Computed values

Formula & Space group & Method & Electron effective mass [electron masses] \\
\hline
MgMnSi$_{2}$O$_{6}$ & C2/c & r2SCAN+U & 0.45 \\
Ba$_{3}$CeInS$_{6}$ & R$\bar{3}$c & r2SCAN+rVV10 & 30.00 \\
Ba$_{6}$Hf$_{5}$S$_{16}$ & I4/mmm & r2SCAN+rVV10 & 0.29 \\
LaI3 & Cmcm & r2SCAN+rVV10 & 1.40 \\